Compound	Space group	Case	Theory	Remark	Result
Fe12CoNi3	Pm-3m	-	GGA-PBEsol	-	density of states within about 0.4 eV of the Fermi level 1.025 states/eV per atom; spin polarisation near the Fermi level -42.31 %; largest spin moment on one atom 2.611 μB; magnetocrystalline anisotropy (positive for an easy axis) 0.000 meV/atom; magnetocrystalline anisotropy per volume (positive for an easy axis) 0.000 MJ/m³; orbital moment of the most magnetic element 0.045 μB
tetragonal ZnInAlTe4	I-4	Pb_In center, 1 in 8	r2SCAN+rVV10	doubtful: it includes the strain energy of another functional's geometry	substitution energy 1.19 eV
BaCaCdAsBi	Cmc21	-	GGA-PBEsol	-	volume 30.6 Å³/atom
(010) orthorhombic FeCo5Ni12 surface	Cmmm	10.5 Å film	r²SCAN	-	magnetic moment 1.15 μB/atom
monoclinic ordered ZrW0.5Mo0.5S4	Pm	-	GFN1-xTB (tight binding)	doubtful: it relaxed to a cell whose proportions differ from the given one's by over 8%	density of states within about 0.4 eV of the Fermi level 0.559 states/eV per atom
monoclinic ordered LaCuAs0.5P0.5	C2/m	-	BEEF-vdW	-	density of states within about 0.4 eV of the Fermi level 0.639 states/eV per atom
tetragonal SrCoGa5	P4/mmm	Al_Ga center (12-fold site), 1 in 20	GGA-PBEsol	-	substitution energy 0.30 eV
CoGeO3	C2/c	-	HSE	-	magnetic moment 0.60 μB/atom
(11-20) trigonal InB2P2As surface	P3m1	7.0 Å film	HISS	doubtful: this k-mesh is coarse for a metal	ionization potential 5.60 eV
BaV2CoO8	P-3	(10-10) surface, 8.9 Å film	GGA-PBEsol	-	calculated band gap 0.00 eV
monoclinic LiAg3Ru2O6	C2/m	vanadium atom occupying a Ru lattice site, 1 in 6	GGA-PBEsol	-	density of states within about 0.4 eV of the Fermi level 0.407 states/eV per atom; spin polarisation near the Fermi level -45.92 %; net spin moment of the cell 8.997 μB; largest spin moment on one atom 1.174 μB
monoclinic ordered LiAlSe0.5Te1.5	C2	-	r²SCAN	-	formation energy -0.95 eV/atom